| Compound | Symmetry | Case | Theory | Result |
|---|---|---|---|---|
| V5Mo2 | I4/mmm | - | r2SCAN | density of states within about 0.2 eV of the Fermi energy 1.212 states/eV per atom |
| cubic Ti3SiC | Pm-3m, No. 221 | using the Ti3GaC cell parameters | PBEsol | density of states within about 0.2 eV of the Fermi energy 0.991 states/eV per atom; direction-averaged Drude plasma frequency 2.449 eV; ρ × λ (directional average) 16.92 10⁻¹⁶ Ω m² |
| cubic Mg6Bi2N | Fm-3m, No. 225 | - | MS0 | density of states within about 0.2 eV of the Fermi energy 0.300 states/eV per atom |
| tetragonal CaAg3Ga | I4mm, No. 107 | - | optB88-vdW | density of states within about 0.2 eV of the Fermi energy 0.422 states/eV per atom |